First-principles data

At the rev-vdW-DF2 level, ordered Sn0.75Ge0.25S (space group Cm) shows a hole effective mass mh* harmonically averaged over directions of 0.288 m_e.
At the r²SCAN level, Li2O (space group Fm-3m) (remark: doubtful) shows a hole effective mass mh* harmonically averaged over directions of 1.418 m_e.
According to GGA-PBE, SnGe2O6 (space group C222) (on the lattice of SnSi2O6) (remark: doubtful) has a hole effective mass mh* harmonically averaged over directions of 3.330 m_e.
At the r²SCAN level, C (space group Fd-3m) (-1% biaxial strain in the (001) plane) shows a hole effective mass mh* harmonically averaged over directions of 0.313 m_e. Experimentally, unstrained C (diamond, Fd-3m) has a hole mass of 1.1 m_e (300 K).
At the GGA-PBE level, Ba2InNbO6 (space group P4/mmm) (+0.5% biaxial strain in the (001) plane) (remark: doubtful: the gap is so narrow that the bands may be inverted) shows a hole effective mass mh* harmonically averaged over directions of 0.641 m_e.
According to rev-vdW-DF2, SbB2N3 (space group C2/m) has a hole effective mass mh* harmonically averaged over directions of 1.740 m_e.
At the GGA-PBE level, Cd5MnSe2Te4 (space group Cm) shows a hole effective mass mh* harmonically averaged over directions of 0.156 m_e and a largest atomic spin magnetic moment of 4.234 Bohr magnetons.
According to GGA-PBE, NaCrSe2 (space group C2/m) (at 2 GPa) (remark: not the ground state) has a hole effective mass mh* harmonically averaged over directions of 0.494 m_e and a largest atomic spin magnetic moment of 2.775 Bohr magnetons. Measurements on NaCrSe2 (R-3m) at ambient pressure find an ordered moment of 2.3 μB (for Cr, neutron diffraction).
At the TASK level, SrZnSn2O6 (space group R3) (on the lattice of ZnCdSn2O6) (remark: doubtful) shows a hole effective mass mh* harmonically averaged over directions of 1.812 m_e.
At the LDA level, HfSnSSe3 (space group P3m1) (+1% biaxial strain in the (0001) plane) shows a hole effective mass mh* harmonically averaged over directions of 0.279 m_e.
At the GGA-PBE level, Pb2SnTi3O9 (space group P4/mmm) shows a hole effective mass mh* harmonically averaged over directions of 0.425 m_e.
At the GGA-PBE level, ordered CuGa0.5Al0.5O2 (space group P-3m1) (on the lattice of Cu2InAlO4) (remark: doubtful) shows a hole effective mass mh* harmonically averaged over directions of 4.092 m_e.